DFT results

[ωB97M-V//ωB97X-D3(BJ)] the gas-phase dissociative ionization e⁻ + NbCl5(NCMe) → NbCl5 + MeCN⁺ + 2 e⁻, NCMe: acetonitrile (remark: not checked against measurements): thermochemical threshold at 0 K = 12.61 eV
[r2SCAN + one-dimensional multiphonon theory with HSE06 coupling] MgO, Hg on the Mg site, total magnetic moment 0 μB for q = 0 and 1 μB for q = -1 (remark: near or past the s-wave limit, so it only shows fast capture; such values missed their lab check badly, and real capture can be far faster): electron capture cross-section σn at 300 K via direct multiphonon emission, defect charge q = 0 before capture = 1.8e-13 cm²